Computed values

[r²SCAN+D3(BJ)] ordered InTe0.5Se0.5 (Cm): lattice constant a = 17.65 Å, lattice constant b = 4.178 Å, lattice constant c = 13.03 Å, density = 5.495 g/cm³, mean distance to the nearest neighbour = 2.710 Å, β of the conventional cell = 124.6 °
[DFT (r2SCAN)] Ga2Al4As3Sb3 (Cm): lattice constant a = 18.18 Å, lattice constant b = 4.191 Å, lattice constant c = 8.395 Å, β of the conventional cell = 103.3 °